DFT results

crystal; space group; system; theory; remark; result
PdPtSi₂S₆; Cm, no. 8; -; HSE06 hybrid DFT; -; "E_onset (α = 10 μm⁻¹) 3.190 eV; optical reflectance for 589 nm light 21.77 %; optical constant n at 589 nm 2.750; imaginary refractive index (589 nm) 0.000; optical constant n at 193 nm 2.473; imaginary refractive index (193 nm) 1.097"
Ti2Ir2Co2ZnAl; P-4m2; neutral Ir-on-Ti antisite (site 2 of 2), 32-atom cell; r2SCAN meta-GGA; -; "mean density of states in a window of roughly ±0.4 eV centred on EF 0.369 states/eV per atom; spin polarization around the Fermi energy 28.69 %; total magnetization of the cell 8.444 Bohr magnetons; maximum local spin moment 1.441 Bohr magnetons"
Cd5STe3Se; Pm; -; r2SCAN meta-GGA; -; enthalpy of formation -0.61 eV/atom
VCoNi₂Si₅; Imm2, no. 44; (0 1 0) face, t_film = 3.8 Å; DFT-LDA; doubtful: it includes the strain energy of another functional's geometry; specific surface energy 1.96 J/m^2
MgV₂Cl₆; C2/m, no. 12; nanosheet, layer number N = 1; r2SCAN+D3(BJ); not the ground state; energy of cleavage 0.23 J/m^2
HfTi₂Si₂; P4/mbm, no. 127; (1 0 0) face, t_film = 3.4 Å; HSE12s; -; E_vac − EF 4.04 eV
rubidium iron molybdate; P-3, no. 147; (10-10) face, t_film = 4.9 Å; r2SCAN meta-GGA; not the ground state; total magnetic moment per atom 0.42 μB/atom
Sb₃Te₂; R-3m, no. 166; (10-11) face, t_film = 10.9 Å; SCAN+rVV10; doubtful: it includes the strain energy of another functional's geometry; specific surface energy 0.44 J/m^2